Within HSE06 on r²SCAN geometries, a Ga atom (bonded to 4 O; 2.86 Å from the defect) at interstitial H (charge +1; as a hydroxyl; nearest metals Ga at 2.5 Å, Ga at 2.6 Å, In at 2.6 Å, Ga at 2.9 Å and Zn at 3.1 Å) in amorphous InGaZnO4 (remark: such values missed their lab check; a learned potential made the glass) is found to have a quadrupole coupling C_Q of ⁷¹Ga of -11.3 MHz.